According to r²SCAN with HSE06 band edges, the 3C-SiC(100)/ScGa₃ interface (remark: this method failed its lab check) has a barrier height ΦBn of 0.16 eV and a barrier height ΦBp of 2.06 eV.
According to r²SCAN+rVV10 with HSE06 band edges, P6/mmm ScB2(11-20) on P63mc GaN(11-20) (remark: this method failed a lab check: a barrier's change between two metals on one substrate) has a barrier height ΦBn of 0.34 eV and a barrier height ΦBp of 2.86 eV.
According to r²SCAN+rVV10 with HSE06 band edges, Be(0001) on MgO(001) (rock salt structure) has a barrier height ΦBn of 4.99 eV.
According to r²SCAN with HSE06 band edges, W5Si3 on Si(111), with segregated Zr (remark: this method failed its lab check) has a barrier height ΦBn of 0.43 eV and a barrier height ΦBp of 0.69 eV.
At the r²SCAN with HSE06 band edges level, the SiGe(100)/RhAs interface (remark: this method failed its lab check) shows a barrier height ΦBn of 0.85 eV and a barrier height ΦBp of 0.19 eV.
According to r²SCAN+rVV10 with HSE06 band edges, orthorhombic NbB(010) on orthorhombic perovskite YScO₃(001) (remark: this method failed a lab check: a barrier's change between two metals on one substrate) has a barrier height ΦBn of 2.12 eV and a barrier height ΦBp of 4.18 eV.
According to r²SCAN+rVV10 with HSE06 band edges, Fd-3m TiW(100) [bcc (100)] on R-3m CuAlO2(01-12) (remark: this method failed a lab check: a barrier's change between two metals on one substrate) has a barrier height ΦBn of 1.60 eV and a barrier height ΦBp of 1.90 eV.
At the HSE06 hybrid DFT level, Al_Si at the NiSi(010)/Si(001) interface (at a coverage of 1.69 × 10¹⁴ atoms cm⁻²) (remark: an idealized interface; the same calculation in r2SCAN failed its lab check) shows an n-type Schottky barrier height of 0.71 eV and a p-type Schottky barrier height of 0.44 eV.